At the DFT (r2SCAN) level, a Si dangling bond (backed by two O and one Si) with added Cl near the interface of SiO2 on Si(001) (model 2) (0.9 Å into the a-SiO2 from interface 1) (remark: one site in one model; a nearby site is lower; a lower state of another sort isn't counted; the site was built around H, so may be tight; a lower structure may be missing; not checked against measurements) shows a detachment energy of chlorine as a free atom, with the charge state staying at 0 of 4.44 eV. According to HISS, an extra Cl atom at the dangling bond of a Si atom bound to three C atoms near the interface in model 3 of SiO2 on the (0001) and (000-1) faces of 4H-SiC (interface 1 (SiO2 on the silicon face, (0001), of 4H-SiC), 0.7 Å into the 4H-SiC) (remark: one site in one model; the site was built around H, so may be tight; a lower structure may be missing; its depth differs with its charge; not checked against measurements) has a detachment energy of chlorine as a free atom, with the charge state staying at 0 of 4.43 eV, an Eb(Cl) (free-atom reference, EF = EV of 4H-SiC, positive if bound) of 2.61 eV, an energy cost of removing the bound Cl as a free atom with EF at mid-gap of 4H-SiC of 4.43 eV and an Eb vs. free Cl atom (EF = Ec of 4H-SiC, > 0 if bound) of 4.07 eV. According to HSE06+D3(BJ), an O vacancy with added Cl near the interface of amorphous Al2O3 on monolayer MoS2 (1.5 Å into the amorphous Al2O3 from interface 1) (remark: one site in one model; not checked against measurements) has a detachment energy of chlorine as a free atom, with the charge state staying at +1 of 5.70 eV. According to hybrid DFT (HSE06), a Ge dangling bond (backed by two Si and one Ge) with added Cl near the interface of SiO2 on relaxed Si0.25Ge0.75(001) (1.4 Å into the Si0.25Ge0.75 from interface 1) (remark: one site in one model; the site was built around H, so may be tight; a lower structure may be missing; not checked against measurements) has a detachment energy of chlorine as a free atom, with the charge state staying at 0 of 2.89 eV, an Eb vs. free Cl atom (EF = EV of Si0.25Ge0.75, positive when bound) of 2.89 eV, an energy released on binding a free Cl atom with the Fermi level in the middle of the Si0.25Ge0.75 band gap of 2.89 eV and an Eb vs. free Cl atom (EF = Ec of Si0.25Ge0.75, > 0 if bound) of 2.57 eV. According to HISS, the oxygen-vacancy–chlorine complex near the interface of amorphous-HfO2-capped monolayer MoS2 (1.1 Å into the a-HfO2 from interface 1) (remark: one site in one model; the defect moves or rebonds away from this site; a lower structure may be missing; not checked against measurements) has an E_bind (free Cl atom reference, >0 = bound), EF = E_VBM of single-layer MoS2 of 0.60 eV, a passivation energy relative to a free Cl atom (positive for binding), mid-gap Fermi level of monolayer MoS2 of 1.67 eV and a binding energy (positive if bound) relative to a free Cl atom, Fermi level at the CBM of monolayer MoS2 of 2.74 eV. According to DFT (r2SCAN), a Ge dangling bond (backed by three Si) with added Cl near the interface of SiO2 on relaxed Si0.75Ge0.25(001) (located in Si0.75Ge0.25, interface 2 at a distance of 0.6 Å) (remark: one site in one model; the site was built around H, so may be tight; a lower structure may be missing; not checked against measurements) has a detachment energy of chlorine as a free atom, with the charge state staying at 0 of 3.25 eV, an Eb vs. free Cl atom (EF = EV of Si0.75Ge0.25, positive when bound) of 3.25 eV, an energy released on binding a free Cl atom with the Fermi level in the middle of the Si0.75Ge0.25 band gap of 2.98 eV and an Eb vs. free Cl atom (EF = Ec of Si0.75Ge0.25, > 0 if bound) of 2.65 eV.